DFT results

ZnSiN2 (space group P3m1), +1.6% uniaxial strain along [1-100], other dimensions held by PBEsol → energy relative to the unstrained cell 2.497 meV/atom, uniaxial stress, positive in tension 4.936 GPa
In7AlAs8 (space group Pmm2), +1.5% biaxial strain in the (001) plane by WC → energy relative to the unstrained cell 2.662 meV/atom, mean in-plane stress, positive in tension 1.010 GPa
ordered Hg$_{0.25}$Zn$_{0.75}$S (space group No. 156), +1% biaxial strain in the (10-10) plane by MACE-MPA-0 (machine-learned potential) → energy relative to the unstrained cell 1.450 meV/atom, mean in-plane stress, positive in tension 1.059 GPa
YAlO3 (space group R-3c), +1.5% biaxial strain in the (0001) plane by PBE → energy relative to the unstrained cell 6.394 meV/atom, mean in-plane stress, positive in tension 6.762 GPa
ZrTaNbN$_3$ (space group No. 38), -0.75% uniaxial strain along [100] by PET-OMat-S (machine-learned potential) → energy relative to the unstrained cell 0.900 meV/atom, uniaxial stress, positive in tension -3.453 GPa
stannite Cu$_2$ZnGeTe$_4$, +3% uniaxial strain along [001] by PBEsol → energy relative to the unstrained cell 3.134 meV/atom, uniaxial stress, positive in tension 1.308 GPa
ordered Ga$_{0.75}$Al$_{0.25}$N (space group No. 166), +1.5% biaxial strain in the (0001) plane, other dimensions held by GFN1-xTB (tight binding) → energy relative to the unstrained cell 4.191 meV/atom, mean in-plane stress, positive in tension 3.993 GPa
ordered SnGe$_{0.5}$Si$_{1.5}$N$_4$ (space group No. 6), -1% biaxial strain in the (001) plane by MACE-MPA-0 (machine-learned potential) → energy relative to the unstrained cell 1.737 meV/atom, mean in-plane stress, positive in tension -2.156 GPa
SnSb$_2$Te$_4$, 2D sheet, +1.2% biaxial strain in its plane by PBE → energy relative to the unstrained cell 1.604 meV/atom, mean in-plane stress, positive in tension 1.107 N/m
WMoO6 (space group Pmm2), -1% biaxial strain in the (010) plane by PBEsol → energy relative to the unstrained cell 3.831 meV/atom, mean in-plane stress, positive in tension -4.125 GPa
SiO$_2$ (space group No. 70), +1% uniaxial strain along [100], other dimensions held by SevenNet-l3i5 (machine-learned potential) → energy relative to the unstrained cell 0.816 meV/atom, uniaxial stress, positive in tension 1.869 GPa
ordered InGa$_{0.5}$Al$_{0.5}$O$_3$ (space group No. 8), +1.2% uniaxial strain along [100] by PBE → energy relative to the unstrained cell 0.433 meV/atom, uniaxial stress, positive in tension 1.107 GPa
ordered CdS$_{0.75}$Te$_{0.25}$ (space group No. 156), -1.2% biaxial strain in the (0001) plane by LDA → energy relative to the unstrained cell 2.354 meV/atom, mean in-plane stress, positive in tension -1.185 GPa
K3NbO8 (space group I-42m), -1% biaxial strain in the (110) plane by PBEsol → energy relative to the unstrained cell 0.763 meV/atom, mean in-plane stress, positive in tension -0.563 GPa
H$_2$O (space group No. 102), +3.6% uniaxial strain along [001] by SevenNet-l3i5+D3(BJ) (machine-learned potential) → energy relative to the unstrained cell 0.486 meV/atom, uniaxial stress, positive in tension 0.664 GPa
diopside (CaMgSi$_2$O$_6$), +0.75% uniaxial strain along [010] by rigid-ion Morse (force field) → energy relative to the unstrained cell 0.257 meV/atom, uniaxial stress, positive in tension 0.962 GPa
ordered CdHf$_{0.5}$Ti$_{0.5}$O$_3$ (space group No. 146), +1% biaxial strain in the (0001) plane by PET-OMat-S (machine-learned potential) → energy relative to the unstrained cell 2.396 meV/atom, mean in-plane stress, positive in tension 3.061 GPa
LaB$_{12}$Pb (space group No. 123), +2% biaxial strain in the (001) plane, other dimensions held by PET-MAD-S 1.6 (machine-learned potential) → energy relative to the unstrained cell 10.34 meV/atom, mean in-plane stress, positive in tension 7.744 GPa
ordered Sn$_{0.5}$Si$_{0.5}$O$_2$ (space group No. 65), -4.5% biaxial strain in the (100) plane by MACE-MPA-0 (machine-learned potential) → energy relative to the unstrained cell 71.62 meV/atom, mean in-plane stress, positive in tension -27.78 GPa
AlInGa2Sb4 (space group P-4m2), -1% biaxial strain in the (100) plane by PBE → energy relative to the unstrained cell 1.745 meV/atom, mean in-plane stress, positive in tension -0.894 GPa
InGaAlSb$_3$ (space group No. 156), +0.75% uniaxial strain along [1-100] by PET-OMat-S (machine-learned potential) → energy relative to the unstrained cell 0.344 meV/atom, uniaxial stress, positive in tension 0.453 GPa
ordered Ga$_{0.5}$Al$_{0.5}$N (space group No. 156), -0.5% biaxial strain in the (0001) plane by PET-OMat-S (machine-learned potential) → energy relative to the unstrained cell 0.756 meV/atom, mean in-plane stress, positive in tension -2.186 GPa
Zr$_2$CN (space group No. 123), +0.75% uniaxial strain along [100] by PET-MAD-S 1.6 (machine-learned potential) → energy relative to the unstrained cell 0.699 meV/atom, uniaxial stress, positive in tension 2.452 GPa
In$_2$GaAl$_3$N$_6$ (space group No. 8), -0.75% biaxial strain in the (001) plane by PET-MAD-S 1.6 (machine-learned potential) → energy relative to the unstrained cell 1.392 meV/atom, mean in-plane stress, positive in tension -2.506 GPa
Li4GeO4 (space group P-1), +2% biaxial strain in the (001) plane by rigid-ion Morse (force field) → energy relative to the unstrained cell 3.089 meV/atom, mean in-plane stress, positive in tension 2.430 GPa
portlandite CaH$_2$O$_2$, +3% biaxial strain in the (0001) plane by r2SCAN+D4 → energy relative to the unstrained cell 7.153 meV/atom, mean in-plane stress, positive in tension 3.927 GPa
1T-HfSe$_2$, +1% biaxial strain in the (0001) plane by PET-OMat-S+D3(BJ) (machine-learned potential) → energy relative to the unstrained cell 2.238 meV/atom, mean in-plane stress, positive in tension 1.420 GPa
SrPd$_2$As$_2$ (space group No. 139), +3% biaxial strain in the (001) plane by PBEsol → energy relative to the unstrained cell 12.32 meV/atom, mean in-plane stress, positive in tension 3.448 GPa
Si2GeN4 (space group P21/m), +2% uniaxial strain along [100] by PBEsol (remark: doubtful: it includes the strain energy of another functional's geometry) → energy relative to the unstrained cell 1.478 meV/atom
BaPbZr2O6 (space group P4/mmm), +1% biaxial strain in the (001) plane by PBE → energy relative to the unstrained cell 2.822 meV/atom, mean in-plane stress, positive in tension 3.099 GPa
IrPtSi2 (space group Pmn21), -1.5% uniaxial strain along [010] by PET-OMat-S (machine-learned potential) → energy relative to the unstrained cell 4.303 meV/atom, uniaxial stress, positive in tension -6.094 GPa
natroxalate (CNaO₂), uniaxial [010] strain of +1% by PET-OMAD-S (machine-learned potential) → energy relative to the unstrained cell 0.273 meV/atom, uniaxial stress, positive in tension 0.758 GPa